Computed values

At the DFT (r2SCAN) level, ScIr3Si7 (10-11) (space group R-3c) (Si-terminated, with Si, IrSi and Si beneath) shows an electron work function of 4.63 eV. According to DFT (r2SCAN), NpPt (110) (space group Cmcm) (Np-terminated, with Pt beneath) has an electron work function of 2.43 eV. At the DFT (r2SCAN) level, Sc8C3N (01-15) (space group R-3m) (terminated by 2 Sc, with CN beneath) shows an electron work function of 3.39 eV. At the DFT (r2SCAN) level, the (100) surface of Mg4Rh7P6 (space group Im-3m) (ending in Rh5P4 over P) shows an electron work function of 5.16 eV. At the DFT (r2SCAN) level, the (110) surface of eta-Mn3N2 (space group I4/mmm) (ending in Mn3N2 over Mn3N2) shows an electron work function of 3.54 eV. At the DFT (r2SCAN) level, 3R-calcium disilicide (10-11) (Si-terminated, with Ca beneath) shows an electron work function of 4.12 eV. At the DFT (r2SCAN) level, VWP4 (10-1) (space group Cm) (P-terminated, with P and W beneath) shows an electron work function of 5.28 eV. According to DFT (r2SCAN), Ti3AlC (021) (space group Cmcm) (Al-terminated, with half a plane of Ti and C beneath) has an electron work function of 4.17 eV. According to DFT (r2SCAN), base-centered orthorhombic (BCO) titanium nickelide (001) (TiNi-terminated, with TiNi beneath) has an electron work function of 4.30 eV. According to DFT (r2SCAN), CrIr3 (110) (space group Pm-3m) (terminated by 2 Ir, with CrIr beneath) has an electron work function of 4.70 eV. At the DFT (r2SCAN) level, the (101) surface of Sc4HfAg3 (space group P4/mmm) (ending in half a plane of Ag over Sc and Ag) shows an electron work function of 3.64 eV. According to DFT (r2SCAN), La2AuGaAl6 (001) (space group P4mm) (Ga-terminated, with 2 Al beneath) has an electron work function of 4.61 eV. At the DFT (r2SCAN) level, Y3Ag2Al3 (010) (space group Cmcm) (terminated by 2 Y, with 2 Al beneath) shows an electron work function of 3.22 eV. At the DFT (r2SCAN) level, FeRh4Ge2 (01-12) (space group R-3m) (terminated by 2 Rh, with 2 Ge beneath) shows an electron work function of 4.60 eV. At the DFT (r2SCAN) level, Zr2S (110) (space group Pnnm) (Zr-terminated, with Zr and S beneath) shows an electron work function of 3.22 eV. At the DFT (r2SCAN) level, Mn2FeAl (100) (space group Pmmm) (MnAl-terminated, with MnFe beneath) shows an electron work function of 4.23 eV. At the DFT (r2SCAN) level, NiAuF (021) (space group Cmc2_1) (terminated by half a plane of Au, with Au and Ni beneath) shows an electron work function of 4.48 eV. According to r2SCAN+rVV10, the (10-1) surface of Cu2ZnGeTe3S (space group Cm) (ending in Cu2Zn over Te) has an electron work function of 5.18 eV. At the r2SCAN+rVV10 level, Ag3BiTe4 (100) (space group C2/m) (terminated by half a plane of Ag, with Te beneath) shows an electron work function of 5.00 eV. According to DFT (r2SCAN), IrSb2 (001) (space group P2_1/c) (Sb-terminated, with Sb and Ir beneath) has an electron work function of 4.61 eV. At the r2SCAN+rVV10 level, AgNTe2 (101) (space group Cmmm) (N-terminated, with 2 Te beneath) shows an electron work function of 4.83 eV. According to DFT (r2SCAN), LiErGe (11-21) (space group P-62m) (terminated by half a plane of Li, with Ge beneath) has an electron work function of 3.28 eV. At the DFT (r2SCAN) level, gamma-Au5Zn8 (100) (terminated by half a plane of Zn, with Au beneath) shows an electron work function of 4.47 eV. According to r2SCAN+rVV10, the (100) surface of La3Te4 (space group I-43d) (ending in La over 2 Te) has an electron work function of 2.66 eV.